First-principles data

tetragonal Al2Sc2YN5 [I4/mmm] | DFT (PBEsol) | lowest optical phonon at the zone centre (negative if imaginary): -218.3 cm⁻¹
tetragonal CaSr4O5 [I4/m] | DFT (PBEsol) | elastic Debye temperature: 469.9 K
monoclinic Zn4Pt4MgLi3 [Cm] | DFT (PBEsol) | density of states within about 0.4 eV of the Fermi level: 0.244 states/eV per atom | shear modulus (Hill average): 45.29 GPa | Young's modulus (Hill average): 120.6 GPa | Poisson's ratio (Hill average): 0.331 | longitudinal speed of sound in a polycrystal: 4.049 km/s | transverse speed of sound in a polycrystal: 2.034 km/s
orthorhombic Rh2GeAs [Pmc21] | DFT (PBEsol) | density of states within about 0.2 eV of the Fermi level: 0.190 states/eV per atom